Calculated properties

Compound	Symmetry	Theory	Remark	Hole mass (harmonic mean over directions) [m_e]
Nb4Co4SnPb3	P-43m	PW91	doubtful	1.259